Calculated properties

1. c-SrTiO3:F (Pm-3m) with F_O on 2.08% of O sites, 1.0×10²¹ cm⁻³, regularly spaced neutral dopants, constrained to the pristine r2SCAN cell, no SO coupling: TASK on r²SCAN geometries (remark: the same calculation in HSE06 missed its lab check; forms that distort the whole host were lower) optical effective mass (undoped host with as many electrons in rigid bands) 0.761 m_e, unscreened plasma energy (undoped host with as many electrons in rigid bands) 1.38 eV